Task: estimate the HSE06 result for the magnesium cadmium mercury telluride MgCd₂HgTe₄ [Pm, No. 6].
Answer: ΔHf -0.62 eV per atom